DFT results

crystal, space group, functional, calculated electronic band gap [eV]
RhIrSr6C6P4N2, "Pm, No. 6", CAM-B3LYP, 2.67